| Crystal | System | Theory | Remark | Result |
|---|---|---|---|---|
| F/Si(100)-(2×1) with F-Si-Si-F dimers | etch step (*Si)2SiF2 + H2O(g) → (*Si)SiF2(OH) + *SiH (H2O breaking the Si-Si back bond; once the site has reacted with 1 F2), 1.18 nm² cell | rev-vdW-DF2//r²SCAN+rVV10 | not checked against measurements | energy change on adsorption of the intact reactant (negative if bound) -0.48 eV; energy change on forming the product from the separated reactants -0.92 eV; ΔE_rxn (separated reactants → product, best site found) -0.95 eV |
| amorphous SiO2 slab with an areal density of 4.1 OH per nm² | etch step (*O)2SiF2 + HF(g) → (*O)SiF3 + *OH (HF breaking the Si-O back bond; once the site has reacted with 1 HF), at a site where one Si atom starts bonded to F at 1.57, F at 1.57, O at 1.61, O at 1.61 Å, 1.45 nm² cell | ωB97M-V//r²SCAN+rVV10 with a CCSD(T) cluster correction | not checked against measurements; one patch of a glass that a learned potential made; one site of one small amorphous model; the surface is metastable, as it has a lower form | energy of adsorption before the reaction step (negative if bound) -0.65 eV; energy of the product relative to the separated reactants -0.51 eV |